{"formula": "ZrIn2Al", "sg": "I4/mmm", "xc": "r2SCAN", "electron-phonon resistivity at 300 K [μΩ-cm]": 12}
{"formula": "Zr2AgAl", "sg": "I4/mmm", "case": "lattice fixed to that of Zr2ZnAl", "xc": "r2SCAN", "electron-phonon resistivity at 300 K [μΩ-cm]": 24}